DFT results

formula  symmetry  system  functional  remark  result
Si$_{11}$C  P3m1  -  GFN1-xTB (tight binding)  -  density of states within about 0.4 eV of the Fermi level 0.119 states/eV per atom
SrCu$_3$(11$\bar{2}$0) surface  P6$_3$/mmc  10.4 Å thick film  HSE06  -  computed band gap 0.00 eV
Co$_8$Sn  I4/mmm  -  MACE-MPA-0 (machine-learned potential)  without LO-TO splitting  highest zone-center phonon frequency 233 cm-1
VCoGe  F$\bar{4}$3m  -  SevenNet-l3i5 (machine-learned potential)  -  volume 14.2 Å³/atom
Pt$_3$PdSe$_8$  -  neutral vacancy on the Pd sublattice (V$_{Pd}$) in a sheet, 48-atom cell, μ$_i$ = μ$_i$(pure element)  r2SCAN  -  formation energy 3.18 eV
W2Mo8AlNi  P-1  -  r2SCAN  -  bulk modulus 251 GPa
Y$_3$Sc$_2$InN$_6$(100) surface  C2/m  10.0 Å thick film  HSE12  -  ionization energy 3.74 eV
Mg3Zn3S5Se  Cm  (010) surface, 5.9 Å film  mTASK  -  electron affinity 1.60 eV